Calculated properties

compound  symmetry  functional  result
Ti5GaAl2  I4/mmm, tetragonal  DFT (r2SCAN)  3d-projected electron count per Ti site in the occupied bands 2.9; band center ε_3d − E_F of occupied Ti states -1.26 eV; 4s-projected electron count per Ga site in the occupied bands 1.2; band center ε_4s − E_F of occupied Ga states -6.98 eV; 4p-projected electron count per Ga site in the occupied bands 2.7; band center ε_4p − E_F of occupied Ga states -2.55 eV
Lu4(Te4O10)(SO4)4  P-1, triclinic  DFT (r2SCAN)  elastic tensor component C45 -0.8 GPa; elastic tensor component C46 -0.8 GPa; elastic tensor component C56 -0.1 GPa